DFT results

At the PBEsol+SOC level, CuNbO₆V (space group P1) (remark: doubtful: the cell and its end members may not have kept one structure) shows an enthalpy of mixing ΔH_mix from the P-1 end members CuV₂O₆ and CuNb₂O₆ of 33.65 meV/atom.